RbCuFCl2(100) surface (I4/mcm), 10.9 Å thin film
functional: LDA
remark: doubtful: the k-mesh, or the interpolation on it, may be too coarse
density of states within about 0.2 eV of the Fermi energy: 0.216 states/eV per atom

SrV3O7 (Pmmn)
functional: r²SCAN
maximum spin magnetic moment on a single atom: 0.779 μ_B

FeCo5Zn2(100) surface (I4/mmm), 3.9 Å thin film
functional: GGA-PBEsol
work function φ: 4.6 eV

HfTa2NbN4 (P3m1), (11-20) surface, 7.5 Å film
functional: r2SCAN+SOC
density of states within about 0.2 eV of the Fermi energy: 0.493 states/eV per atom

CaCu3S3 (R-3), neutral antisite Cu on the S sublattice (CuS), calculated in a cell of 28 atoms
functional: r²SCAN
density of states within about 0.4 eV of the Fermi energy: 0.588 states/eV per atom

Tl2HgSnTe4(100) surface (I-42m), 4.2 Å thin film
functional: mBEEF
electron affinity (EA): 4.6 eV

Zr5S2(001) surface (C2/c), 9.6 Å thin film
functional: HSE
remark: doubtful: it includes the strain energy of another functional's geometry
γ_surf: 1.8 J m⁻²

InSnBr3(11-20) surface (R-3), 7.8 Å thin film
functional: GGA-PBEsol
⟨dNN⟩: 2.799 angstrom
film thickness t from the outermost nuclear positions: 6.014 angstrom
smallest interatomic separation: 2.711 angstrom

nickel oxide (R-3m), Te on the Ni site (TeNi), sublattice concentration 1/14
functional: r²SCAN
total spin magnetic moment of the cell: 0.000 μ_B
maximum spin magnetic moment on a single atom: 1.599 μ_B

Co4PdNi(010) surface (Amm2), 5.1 Å thin film
functional: EAM (force field)
γ_surf: 2.1 J m⁻²

La2CuZnSi2 (P-6m2)
functional: SevenNet-l3i5 (machine-learned potential)
formation enthalpy: -0.6 eV per atom

BaCu4P2 (C2/m)
functional: r²SCAN
formation enthalpy: -0.5 eV per atom

Ba2La4Sb3O2(101) surface (I4/mmm), 14.5 Å thin film
functional: HSE
density of states within about 0.2 eV of the Fermi energy: 0.468 states/eV per atom

Cr4Ga (I4/m), (101) surface, 7.9 Å film
functional: TM
work function φ: 3.8 eV

MnRh2Ga (Fm-3m)
functional: LDA
density of states within about 0.4 eV of the Fermi energy: 0.622 states/eV per atom
near-EF spin polarization: 76.76 %
maximum spin magnetic moment on a single atom: 3.253 μ_B

Ga7P3As2Sb2 (Cm), Ge on the P site (GeP) (site 1 of 3), sublattice concentration 1/9
functional: HSE
calculated largest spacing between adjacent energy levels near the Fermi level: 0.416 eV
calculated E_gap (HOMO-LUMO): 0.000 eV

TiO2 (Pnma), (001) surface, 9.0 Å film
functional: GGA-PBEsol
γ_surf: 0.8 J m⁻²
expt.: TiO2 (rutile, P42/mnm): mean surface energy = 2.2 J/m² (calorimetry)

TiNbWAl(110) surface (F-43m), 4.5 Å thin film
functional: r²SCAN
calculated E_gap: 0.0 eV

BaTiF6 (R-3m), (11-20) surface, 7.4 Å film
functional: r2SCAN+D3(BJ)+SOC
remark: doubtful: it includes the strain energy of another functional's geometry
γ_surf: 0.3 J m⁻²

LaMnFeSi2 (I-4m2)
functional: HSE
remark: doubtful: it includes the strain energy of another functional's geometry
formation enthalpy: -0.5 eV per atom

MoNi8 (I4/mmm), neutral antisite Mo on the Ni sublattice (MoNi) (next to 2 Mo and 10 Ni), calculated in a cell of 27 atoms
functional: HSE
density of states within about 0.4 eV of the Fermi energy: 0.635 states/eV per atom

Ag2SbF8(001) surface (C2/m), 8.8 Å thin film
functional: BEEF-vdW
electron affinity (EA): 7.4 eV

Zr3S (I-4), (100) surface, 10.7 Å film
functional: HSE
density of states within about 0.2 eV of the Fermi energy: 0.715 states/eV per atom

Hf2ZrTi2S10 (P3m1), Fe substituting for Ti (site 1 of 2), 1 in 6
functional: MACE-MPA-0 (machine-learned potential)
remark: doubtful: it includes the strain energy of another functional's geometry
ΔE_sub: 3.8 eV

Ni5Ga2Sb (I4/mmm), (100) surface, 3.7 Å film
functional: HSE
remark: doubtful: it includes the strain energy of another functional's geometry
γ_surf: 1.4 J m⁻²

L12 Fe3Pt (Pm-3m), Zn on the Pt site (ZnPt), sublattice concentration 1/8
functional: r²SCAN
density of states within about 0.4 eV of the Fermi energy: 0.835 states/eV per atom
near-EF spin polarization: -72.92 %
total spin magnetic moment of the cell: 73.07 μ_B
maximum spin magnetic moment on a single atom: 3.079 μ_B

InGaSe2 (Imm2), two-dimensional crystal, 1L
functional: LDA
E_vac − E_VBM: 5.8 eV

Bi2OS2 (C2/m), two-dimensional crystal, 1L
functional: r2SCAN+rVV10
remark: doubtful
harmonic average of the effective mass of holes over crystal directions: 1.162 m0

Ta5Se2, neutral missing Ta atom (VTa) (next to 14 Ta) in a sheet, 28-atom simulation cell, Se-rich chemical potentials
functional: PET-OMat-S (machine-learned potential)
formation energy: 3.5 eV

TaPd(110) surface (P4/nmm), 9.3 Å thin film
functional: HSE
density of states within about 0.2 eV of the Fermi energy: 0.586 states/eV per atom

ReSTe (I-4m2), Pt on the Re site (PtRe), sublattice concentration 1/8
functional: GGA-PBEsol
ΔE_sub: 1.2 eV

Au3In2Sb (Cmcm)
functional: PET-OMat-S (machine-learned potential)
lowest ω_opt(Γ) (< 0 if imaginary): 29.80 cm⁻¹